1. α-cristobalite SiO2(101) with 4.9 single silanols per nm², reaction O-WF5* + N2H4 → O-WF4(NHNH2)* + HF (co-reactant's ligand exchange; following O-H* + WF6 → O-WF5* + HF; the grafted W is bonded to one O of the surface), 1.63 nm² cell: transition-state theory on ωB97M-V//r²SCAN+rVV10 (remark: r2SCAN+rVV10 missed its lab check on barriers; a higher saddle may lie on the way; a lower path may exist) log10 of the reaction rate per free site in s⁻¹ from the gas at 1 Torr and 100 °C -6.5, log10 of the reaction rate per free site in s⁻¹ from the gas at 1 Torr and 200 °C -5.6, log10 of the reaction rate per free site in s⁻¹ from the gas at 1 Torr and 300 °C -5.0, log10 of the reaction rate per free site in s⁻¹ from the gas at 1 Torr and 400 °C -4.5, log10 of the rate coefficient in s⁻¹ for crossing the barrier out of the adsorbed state at 100 °C -5.6, log10 of the rate coefficient in s⁻¹ for crossing the barrier out of the adsorbed state at 200 °C -2.2